Calculated properties

[r2SCAN+rVV10] Ge2InSbTe5 (P3m1, No. 156): formation energy per atom = -0.14 eV atom⁻¹
[G₀W₀@r2SCAN] MgO6Sr2Te (C2/m, No. 12): bandgap calculated with G0W0 = 5.60 eV
[r2SCAN] Ge2Ni4Zr (211) (P42/mnm, No. 136), nonmagnetic calculation: surface energy σ = 1.81 J m-2
[r2SCAN] Sc7Al8TiF48 (R-3): shear elastic modulus = 36 GPa, elastic modulus (E) = 70 GPa
[r2SCAN+rVV10] BaMg2S3 (Immm, No. 71): bulk modulus B0 = 60 GPa
[r2SCAN] stannite CuZn2GaSe4 (I-42m): shear elastic modulus = 31 GPa, elastic modulus (E) = 81 GPa
[r2SCAN] CCoTb (P42/mmc, No. 131) (remark: 4f moments left out): net magnetization = 0.00 μB/atom
[HSE06] ordered GeSe0.75S0.25 (Pmn21, No. 31): mean atomic volume = 22.8 Å^3/atom
[r2SCAN] B2PbSe4 (110) (I422, No. 97): surface energy σ = 0.25 J m-2
[the study of a molecule's splitting in DFT (r2SCAN, on a path from the gas that only a learned potential relaxed)] Ta2Nb5W5 (C2/m), (001) surface (remark: on the TaNbW side of (001)): H2 dissociation barrier starting from the gas-phase molecule at the r2SCAN level = 0 eV
[r2SCAN] Sr7Ge3O2 (Cmmm): net magnetization = 0.00 μB/atom
[r2SCAN] Mn3Pd7 (C2/m, No. 12): lowest energy change on exchanging the positions of two dissimilar atoms = 0.31 eV
[r2SCAN+U] Fe17O18 (P-1, No. 2): mass per unit volume = 5.67 g/cc, signed distance to the hull of all other phases (positive above) = 32 meV/atom
[r2SCAN] GeLi2OS2 (Cmc21, No. 36): shear elastic modulus = 20 GPa, elastic modulus (E) = 51 GPa
[r2SCAN] Mg2Co3Si (P63/mmc), (0001) surface: surface energy σ = 1.84 J m-2
[HSE06] O3SnTi (I4/m, No. 87): net magnetization = 0.00 μB/atom
[r2SCAN+rVV10] Hg3CdTe4 (P-43m), interstitial O (remark: for that concentration alone): binding energy (BE) of one additional O atom = 0.36 eV
[r2SCAN+rVV10] AsSc3Te3 (100) (I4132, No. 214): surface energy σ = 0.59 J m-2
[r2SCAN] In5LaRu (P4/mmm, No. 123): mass per unit volume = 7.96 g/cc, signed distance to the hull of all other phases (positive above) = 3 meV/atom, crystal binding energy relative to isolated atoms = 3.61 eV atom⁻¹, Fermi-level density of states = 0.37 per eV per atom
[r2SCAN] K2Mg2O7Si2 (P-31m, No. 162): calculated smallest direct band-gap energy Eg,dir = 6.09 eV
[PBEsol] AlHf23N12 (Pmm2): formation energy per atom = -1.28 eV atom⁻¹
[r2SCAN] Mo3Nb8O32Os (P1, No. 1): formation energy per atom = -2.47 eV atom⁻¹
[r2SCAN] GaPd6Sc (Cmmm, No. 65): mass per unit volume = 10.29 g/cc, signed distance to the hull of all other phases (positive above) = 21 meV/atom, crystal binding energy relative to isolated atoms = 4.60 eV atom⁻¹, Fermi-level density of states = 0.46 per eV per atom
[r2SCAN] Zn2SiO5 (Imm2), (101) surface: surface energy σ = 0.71 J m-2